Calculations on a neutral vacancy on the fluorine sublattice in Al1 F1 O4 Se1 in P-1, No. 2 (calculated in a cell of 28 atoms) with DFT-HSE06 (remark: doubtful: the cell, or its vacuum, may be too small for this result) yield a largest shift of a host atom of 0.589 Å.
With DFT-r2SCAN, we obtain for a neutral yttrium interstitial in yttrium gold oxide (YAuO2) in R-3m, No. 166 (calculated in a cell of 28 atoms) a largest shift of a host atom of 1.403 Å.
With r²SCAN+D3(BJ), we obtain for a neutral niobium interstitial in niobium molybdenum rhenium sulfide (NbMo2ReS8) in Imm2, No. 44 (calculated in a cell of 24 atoms) (remark: doubtful: the cells may differ in a second way, such as a distortion that only some of them made, so their differences needn't come from the stated change) a largest shift of a host atom of 3.129 Å.
With DFT-r2SCAN, we obtain for neutral oxygen in an interstitial position in Nb-Cr compound Nb2Cr in I4/mmm, No. 139 (calculated in a cell of 27 atoms) a largest shift of a host atom of 0.160 Å.
With DFT-r2SCAN, we obtain for neutral nitrogen in an interstitial position in niobium vanadium boride (NbVB) in I4/mmm, No. 139 (calculated in a cell of 30 atoms) a largest shift of a host atom of 0.445 Å.
With DFT-r2SCAN, we obtain for a neutral Al interstitial in LaPt3Al2 in P6/mmm (36-atom cell) a largest shift of a host atom of 0.877 Å.
Calculations on neutral nitrogen in an interstitial position in Nb-Ir compound Nb7Ir6 in R-3m, No. 166 (calculated in a cell of 52 atoms) with DFT-r2SCAN yield a largest shift of a host atom of 0.187 Å.
Calculations on neutral oxygen in an interstitial position in Y-Co-In compound Y8CoIn3 in P6_3mc, No. 186 (calculated in a cell of 24 atoms) with DFT-r2SCAN yield a largest shift of a host atom of 0.334 Å.
Calculations on a neutral niobium interstitial in Nb-Sn compound Nb10Sn7 in P-31m, No. 162 (calculated in a cell of 34 atoms) with DFT-r2SCAN yield a largest shift of a host atom of 0.325 Å.
With DFT-HSE06, we obtain for a neutral vacancy on the oxygen sublattice (next to 2 Si) in Ge1 Hf1 O8 Si2 in Immm, No. 71 (calculated in a cell of 36 atoms) a largest shift of a host atom of 0.507 Å.
Calculations on neutral carbon in an interstitial position in Hf-In compound HfIn2 in P4/mmm, No. 123 (calculated in a cell of 24 atoms) with DFT-r2SCAN yield a largest shift of a host atom of 0.167 Å.
With DFT-r2SCAN, we obtain for neutral fluorine in an interstitial position in Cl4 H1 Na5 in I4/mmm, No. 139 (calculated in a cell of 30 atoms) a largest shift of a host atom of 0.505 Å.
Calculations on neutral carbon in an interstitial position in calcium palladium germanide (Ca6Pd2Ge) in P31m, No. 157 (calculated in a cell of 27 atoms) with DFT-PBEsol yield a largest shift of a host atom of 1.543 Å.
With DFT-r2SCAN, we obtain for a neutral Cu interstitial in InGa2Al2P5 in I-4m2 (30-atom cell) a largest shift of a host atom of 0.063 Å.
Calculations on a neutral oxygen interstitial in strontium ruthenium iron oxide (Sr4RuFeO8) in Cmmm, No. 65 (calculated in a cell of 28 atoms) with DFT-r2SCAN yield a largest shift of a host atom of 0.348 Å.
Calculations on a neutral In interstitial in In4Al3PAs6 in R3m (42-atom cell) with DFT-r2SCAN yield a largest shift of a host atom of 1.575 Å.
Calculations on neutral nitrogen in an interstitial position in zirconium iodide (ZrI3) in P-31m, No. 162 (calculated in a cell of 24 atoms) with r²SCAN+D3(BJ) yield a largest shift of a host atom of 1.472 Å.
With DFT-r2SCAN, we obtain for a neutral titanium interstitial in titanium zinc indium nitride (Ti4ZnInN2) in P-6m2, No. 187 (calculated in a cell of 32 atoms) a largest shift of a host atom of 1.752 Å.
With DFT-r2SCAN, we obtain for neutral xenon in an interstitial position in Rb3 S2 Se2 Ta1 in Fmm2, No. 42 (calculated in a cell of 32 atoms) a largest shift of a host atom of 1.093 Å.
With DFT-r2SCAN, we obtain for neutral nitrogen in an interstitial position in V-Mo compound V5Mo4 in I4/mmm, No. 139 (calculated in a cell of 27 atoms) a largest shift of a host atom of 0.321 Å.
With DFT-r2SCAN, we obtain for a neutral H interstitial in Sc7Hf2 in P-31m (27-atom cell) a largest shift of a host atom of 0.025 Å.
With DFT-r2SCAN, we obtain for a neutral Mo vacancy (site 5 of 5) in TaWMo5 in I4mm (35-atom cell) a largest shift of a host atom of 0.059 Å.
With DFT-r2SCAN, we obtain for a neutral silver interstitial in Ca-Pd-Ag compound Ca3Pd7Ag2 in C2/m, No. 12 (calculated in a cell of 36 atoms) a largest shift of a host atom of 2.789 Å.
Calculations on neutral boron in an interstitial position in Cu-In compound CuIn in P6_3/mmc, No. 194 (calculated in a cell of 24 atoms) with DFT-r2SCAN yield a largest shift of a host atom of 2.425 Å.
Calculations on neutral xenon in an interstitial position in Cu2 Hf1 S1 Se2 in P-1, No. 2 (calculated in a cell of 24 atoms) with DFT-HSE06 yield a largest shift of a host atom of 1.186 Å.
With DFT-r2SCAN, we obtain for neutral nitrogen in an interstitial position in C1 Ca1 La2 Sn1 in P4/mmm, No. 123 (calculated in a cell of 30 atoms) a largest shift of a host atom of 0.124 Å.
With r²SCAN+rVV10, we obtain for a neutral selenium interstitial in Mo3 Nb1 Se6 Te2 in P3m1, No. 156 (calculated in a cell of 36 atoms) a largest shift of a host atom of 1.712 Å.
With DFT-r2SCAN, we obtain for neutral carbon in an interstitial position in Sr-Pt-Ga compound SrPtGa in P-6m2, No. 187 (calculated in a cell of 24 atoms) a largest shift of a host atom of 0.367 Å.
Calculations on neutral nitrogen in an interstitial position in titanium vanadium antimonide (Ti6VSb2) in P-62m, No. 189 (calculated in a cell of 27 atoms) with DFT-r2SCAN yield a largest shift of a host atom of 0.415 Å.
With DFT-r2SCAN, we obtain for a neutral germanium interstitial in ordered Sn0.375Ge0.5625Si0.0625 in Cm, No. 8 (calculated in a cell of 32 atoms) a largest shift of a host atom of 0.176 Å.
Calculations on a neutral francium interstitial in francium silver sulfide (FrAgS) in Cmcm, No. 63 (calculated in a cell of 24 atoms) with DFT-PBEsol yield a largest shift of a host atom of 0.765 Å.
Calculations on neutral nitrogen in an interstitial position in Np1 Sb1 Se1 in P4/nmm, No. 129 (calculated in a cell of 24 atoms) with DFT-PBEsol yield a largest shift of a host atom of 0.404 Å.